Simulation summary

Within optB88-vdW//rev-vdW-DF2, the elementary step CH2C(OH)CHCO* + * → CH2C(O)CHCO* + H* on Rh(100) (remark: the same calculation in rev-vdW-DF2 missed its lab check) is found to have an Ea from the adsorbed reactant of 0.48 eV and a TS energy vs. gas-phase reactant of -2.88 eV.

The (010) surface of ZrSi2 in Cmcm (C49 structure, axes c < a < b, 22.3 Å slab, with a stepped cut in a cell of 3.67 × 7.37 Å, on one of the slab's two faces, for the Zr atom 2.05 Å below the outermost atom) was studied in DFT (r2SCAN), where its QTAIM atomic charge equals 1.44 e and its shortest zirconium-silicon distance equals 2.711 Å.

Within r²SCAN+rVV10, perovskite BaTiO3 with 1 Ta for Ti and 1 N for O in 8 formula units (lowest arrangement found, stress-free, space group Cm, pseudocubic axes a ≤ b ≤ c) (remark: not checked against measurements; includes local shifts around the defects) is found to have a mean Ti polar displacement ⟨ua⟩ of 0.090 Å, an average polar displacement of Ti along b of 0.090 Å and a site-averaged Ti polar displacement δc of 0.127 Å.

The reaction Sn(Me2amd)2* + 2 F* → Sn vacancy + SnF2(Me2amd)2(g) (Me2amd = N,N'-dimethylacetamidinate) at a top Sn atom (originally bonded to 5 O and 1 F) on SnO2(110) (rutile, fluorinated, F coverage 9.3 nm⁻²) (periodic surface cell, 1.29 nm² in area) was studied in RPBE//r²SCAN+rVV10 (remark: not checked against measurements; a state may be metastable; sensitive to the slab's thickness), where its desorption energy of the etching product equals -0.66 eV.

Within PBE0-D3(BJ)//ωB97X-D3(BJ), the gas-phase dissociation S(NEt2)2 → S(NEt2) + NEt2 (remark: not checked against measurements) is found to have a dissociation energy at 0 K of 1.86 eV.

An O atom (bonded to 2 In and 1 Ga at 1.83 to 2.16 Å) in In-Ga-O in the amorphous phase (In:Ga at. ratio 1:1) (sample 7, generated by quenching, no defect introduced) was studied in HSE06 on r²SCAN geometries (remark: such values missed their lab check; a learned potential made the glass), where its nuclear quadrupole coupling constant C_Q of ¹⁷O equals 6.41 MHz.

Within HSE06 band edges on the r²SCAN+rVV10 line-up, a wurtzite Zn0.67Mg0.33O(0001) film sandwiched between Si-terminated NiSi2(111) electrodes under short-circuit conditions (8-cation-plane film, zigzag-chain ordered alloy, fluorite NiSi2 electrodes strained in-plane to match the film, sharp interfaces, single domain) (remark: this method missed its lab check; carriers spilled into the film in r2SCAN+rVV10, so barriers and fields reflect a pinned band edge, not the interface) is found to have an EC − EF at the interface that the polarisation points away from of 0.09 eV, an n-type Schottky barrier with polarisation pointing towards the interface of 0.10 eV, a p-type Schottky barrier with polarisation pointing away from the interface of 3.37 eV and a φBp at the interface where P points from the film into the electrode of 3.37 eV.

Within DFT (r2SCAN), an O atom (of a hydroxyl; neighbours Ga at 1.91 Å (which has 5 O), Ga at 1.91 Å (6 O); H at 0.971 Å; 0.97 Å from the defect) at interstitial H (charge +1; as a hydroxyl; nearest metals Ga at 2.3 Å, Ga at 2.4 Å, Ga at 2.7 Å, Ga at 2.9 Å and Ga at 3.1 Å) in Ga-Zn-O in the amorphous phase (Ga:Zn at. ratio 5:1) (remark: such values missed their lab check; a learned potential made the glass; the sign means little, as η is near 1) is found to have a nuclear quadrupole coupling constant C_Q of ¹⁷O of 7.09 MHz and an asymmetry parameter of the nuclear quadrupole interaction of 0.77.